Simulation summary

Formula, Space group, Case, Method, Result
PdPt3In4, Im-3m, -, r²SCAN-L, density of states within about 0.4 eV of the Fermi level 0.356 states/eV per atom; energy of mixing from PdIn and PtIn in the Pm-3m structure -5.471 meV/atom
Sc4IrPt2Zn, R-3m, -, r²SCAN+SOC, density of states within about 0.4 eV of the Fermi level 0.490 states/eV per atom
CaMg5Sn6, C2/m, -, DFT-PBEsol, density of states within about 0.4 eV of the Fermi level 0.429 states/eV per atom; shear modulus (Hill average) 14.06 GPa; Young's modulus (Hill average) 38.42 GPa; Poisson's ratio (Hill average) 0.366; longitudinal speed of sound in a polycrystal 3.621 km/s; transverse speed of sound in a polycrystal 1.663 km/s
MoRh2, Cmcm, "neutral interstitial O atom, 36-atom host supercell", DFT-PBEsol, density of states within about 0.4 eV of the Fermi level 0.750 states/eV per atom